Li3MnO4 (lithium hypomanganate) (#31) by DFT-r2SCAN -> formation energy -2.1 eV atom⁻¹
Pr5As2O10Cl (#12), (001) slab, different surface termination by r2SCAN+rVV10 (remark: may be polar) -> specific surface energy 0.8 J/m²
ordered PbZr0.5Ti0.5O3 (#107) by DFT-r2SCAN -> total magnetic moment per atom 0.0 μ_B/atom
rock-salt VH (Fm-3m) by DFT-r2SCAN -> mean atomic volume 8 Å3/atom